crystal, symmetry, case, functional, remark, result
LaY2Cu2Al7, No. 12, "neutral La-on-Cu antisite defect (LaCu), 36-atom simulation cell", SG4, -, electronic density of states near the Fermi level (within about 0.4 eV) 0.441 states/eV per atom
V5Mo(010) surface, No. 12, 8.5 Å thick film, HSE06, -, calculated energy band gap 0.00 eV
Hf2ZrV2Se10, No. 12, "P replacing Se (P_Se) (next to 2 Hf and 1 V), doped with 10% phosphorus", HSEsol, -, total spin magnetic moment of the cell 1.717 μ_B; largest atomic spin magnetic moment 1.739 μ_B
SrNbIr(100) surface, No. 129, 9.1 Å thick film, MS-PBEl, doubtful: it includes the strain energy of another functional's geometry, surface energy γ 1.35 J/m2
La6NiSn2, No. 225, -, PET-OMat-S (machine-learned potential), -, lowest optical-branch frequency at the BZ center (negative for an imaginary mode) 31.39 cm⁻¹
Fe2CoNi(11-20) surface, No. 160, 3.7 Å thick film, HSE06, -, magnetic moment per atom 2.25 μB per atom
La2PdCu3Sn4, No. 21, "Sb replacing Sn (SbSn) (site 2 of 3), sublattice concentration 1/12", vdW-DF3-opt1, doubtful: it includes the strain energy of another functional's geometry, ΔE_sub 0.02 eV
Ti5O2, No. 15, -, r2SCAN, -, V/N 12.9 A^3/atom
InAl2As2Sb, P3m1, "neutral Sb vacancy (next to 4 In), 48-atom cell", LDA, doubtful, total spin magnetic moment of the cell 0.334 μ_B; largest atomic spin magnetic moment 0.029 μ_B
YAu4, C2/m, "(100) surface, 10.0 Å film", r2SCAN, -, electron work function 4.56 eV
Sr2Ni2As2N, No. 12, -, r2SCAN, -, electronic density of states near the Fermi level (within about 0.4 eV) 0.587 states/eV per atom
Ca3ZnAl3Ge2(10-10) surface, No. 189, 6.0 Å thick film, PBEsol, -, surface energy γ 1.11 J/m2
YAg5Al7, No. 5, "neutral Al-on-Ag antisite defect (AlAg) (next to 4 Ag and 6 Al), 26 atoms per supercell, pure elements as reference", PBEsol, -, defect formation enthalpy ΔHf 0.39 eV
ZrTa2Nb3, P4/mmm, -, PBEsol, -, incompressibility 162 GPa
Na4CoO4, No. 2, -, r2SCAN+rVV10, not the ground state, calculated largest energy gap near the Fermi level 1.342 eV; calculated energy gap between occupied and unoccupied states 1.342 eV
Co4ZnGa3, P4/mmm, "(110) surface, 10.0 Å film", HISS, -, calculated energy band gap 0.00 eV
BaAlSnH, P3m1, "(11-20) surface, 9.1 Å film", PET-OMat-S (machine-learned potential), -, surface energy γ 0.67 J/m2
Zr2PtSi2, P4/mbm, -, PBEsol, -, electronic density of states near the Fermi level (within about 0.4 eV) 0.446 states/eV per atom
Li2TlCl3, Immm, "(010) surface, 5.1 Å film", HISS, -, calculated energy band gap 5.87 eV
TiAl3-type Pd3In, No. 139, "Pb replacing Pd (PbPd) (site 2 of 2), sublattice concentration 1/24", r2SCAN+SOC, -, electronic density of states near the Fermi level (within about 0.4 eV) 0.417 states/eV per atom
MgCeCu2, P63/mmc, "(10-10) surface, 3.9 Å film", r2SCAN, doubtful: it includes the strain energy of another functional's geometry, surface energy γ 1.50 J/m2
IrRhZn4Si2, -, "film with its surfaces parallel to the (11-20) planes, ~8 Å thick, outermost Ir replaced by Co", HSE06, -, calculated energy band gap 0.00 eV
MgCdS2(100) surface, No. 33, 7.1 Å thick film, HSEsol, -, calculated smallest direct gap 3.357 eV
MnIn2GeO6, No. 146, "neutral In-on-Mn antisite defect (InMn), 40-atom simulation cell", HSE06, "doubtful: the moment doesn't fit the electron count, so bands are partly filled on this k-mesh", calculated largest energy gap near the Fermi level 1.389 eV; calculated energy gap between occupied and unoccupied states 0.000 eV; total spin magnetic moment of the cell 15 μ_B; largest atomic spin magnetic moment 4.328 μ_B